[r2SCAN] diamond cubic Si (space group Fd-3m), interstitial C next to interstitial F, charge -1, Cs symmetry, local vibrational mode: the 3rd highest of 3 found about its light atoms, mainly a stretch of Si-F (remark: further local modes may be missing): share of the mode's kinetic energy (on the defect's F) = 0.61, share of the mode's kinetic energy (on a Si 1.66 Å from the defect's F) = 0.36, angle of the motion from a ⟨110⟩ direction (for the defect's F) = 12 degrees
[r2SCAN] β-Si3N4 (space group P63/m), interstitial N, charge -1, C1 symmetry, local vibrational mode: the highest of 2 found about its light atoms, in a phonon gap (remark: the structure may be metastable in r2SCAN; the defect has a further local mode, which wasn't calculated): share of the mode's kinetic energy (on the defect's N) = 0.29, share of the mode's kinetic energy (on an N 1.54 Å from the defect's N) = 0.25, share of the mode's kinetic energy (on a nearby Si) = 0.10, share of the mode's kinetic energy (on a nearby N) = 0.08, share of the mode's kinetic energy (on a Si 1.70 Å from the defect's N) = 0.06, angle of the motion from the c axis (for the defect's N) = 75 degrees
[r2SCAN] indium gallium zinc oxide (space group P2/m), H-vacancy pair (H_i–V_Zn), Ga and Zn ordered in rows, charge -1, Cs symmetry, local vibrational mode: the 3rd highest of 3, a bend or wag of H across its bond to O: share of the mode's kinetic energy (on the defect's H) = 0.80, share of the mode's kinetic energy (on an O 0.98 Å from the defect's H) = 0.09
[r2SCAN] zinc-blende carborundum, H interstitial (H_i), 3C polytype, charge +1, Cs symmetry, local vibrational mode: the 2nd highest of 2, a bend or wag of H across its bond to C: share of the mode's kinetic energy (on the defect's H) = 0.76, share of the mode's kinetic energy (on a Si 1.78 Å from the defect's H) = 0.10, share of the mode's kinetic energy (on a C 1.11 Å from the defect's H) = 0.04, angle of the motion from a ⟨100⟩ direction (for the defect's H) = 25 degrees
[r2SCAN] hexagonal gallium mononitride, S-Fe pair (S_N–Fe_Ga), charge +1, C3v symmetry, local vibrational mode: the 2nd highest of 2, 2-fold degenerate, in a phonon gap: share of the mode's kinetic energy (on the defect's S) = 0.76, share of the mode's kinetic energy (on a Ga 2.25 Å from the defect's S, the highest in share of 3 such) = 0.08, share of the mode's kinetic energy (on a Ga 2.25 Å from the defect's S, the 2nd highest in share of 3 such) = 0.07, share of the mode's kinetic energy (on a Ga 2.25 Å from the defect's S, the 3rd highest in share of 3 such) = 0.07
[r2SCAN] α-aluminium oxide (space group R-3c), H-Ca pair (H_i–Ca_Al), charge 0, C1 symmetry, local vibrational mode: the 2nd highest of 2, a bend or wag of H across its bond to O: share of the mode's kinetic energy (on the defect's H) = 0.93, angle of the motion from the c axis (for the defect's H) = 51 degrees
[r2SCAN] low quartz (silicon(IV) oxide), Na-B pair (Na_i–B_Si), charge +1, C1 symmetry, local vibrational mode: the 2nd highest of 4 (remark: may lie within the host's longitudinal optical band): share of the mode's kinetic energy (on the defect's B) = 0.43, share of the mode's kinetic energy (on an O 1.36 Å from the defect's B) = 0.21, share of the mode's kinetic energy (on an O 1.35 Å from the defect's B) = 0.10, share of the mode's kinetic energy (on an O 1.39 Å from the defect's B) = 0.08, angle of the motion from the c axis (for the defect's B) = 77 degrees
[r2SCAN] monoclinic hafnium dioxide (space group P21/c), W-C pair (W_Hf–C_O), charge -2, at a 4-fold site of O, C1 symmetry, local vibrational mode: the only one (remark: may lie within the host's longitudinal optical band): share of the mode's kinetic energy (on the defect's C) = 0.82
[r2SCAN] HfSiO4 (space group I41/amd), P on Si's site next to interstitial H, charge -2, C1 symmetry, local vibrational mode: the 2nd highest of 2, a bend or wag of H across its bonds to Si and Si (remark: the structure may be metastable in r2SCAN): share of the mode's kinetic energy (on the defect's H) = 0.96, angle of the motion from the c axis (for the defect's H) = 25 degrees
[r2SCAN] bixbyite indium sesquioxide (space group Ia-3), H-vacancy pair (H_i–V_O), charge +1, C1 symmetry, local vibrational mode: the 3rd highest of 3 (remark: the H fills the vacancy; may lie within the host's longitudinal optical band): share of the mode's kinetic energy (on the defect's H) = 0.58, share of the mode's kinetic energy (on a nearby O) = 0.06, angle of the motion from a ⟨110⟩ direction (for the defect's H) = 15 degrees